Simulation summary

- TaSn2 (I4/mcm), neutral Ta vacancy, 24-atom cell, Sn-rich: optPBE-vdW (remark: doubtful: it includes the strain energy of another functional's geometry) E_form 1.10 eV